Calculated properties

Task: estimate the DFT (r2SCAN) result for the (010) surface of AgBi2S3F (P21/m, no. 11) (slab thickness = 3.9 Å).
Answer: ionization energy 5.69 eV

Task: estimate the hybrid DFT (HSE06) result for the (010) surface of InGaS2 (P21/m) (7.3 Å film).
Answer: ionization energy 5.58 eV

Q: What does LDA+U+SOC give for a free-standing 2D crystal of UO2Br (Cmcm, no. 63) (1 ML) (remark: doubtful)?
A: The ionization energy is 7.57 eV.

Task: estimate the HSE06@PBE result for a free-standing 2D crystal of SnGeS3 (P21/c, no. 14) (2-layer).
Answer: ionization energy 5.91 eV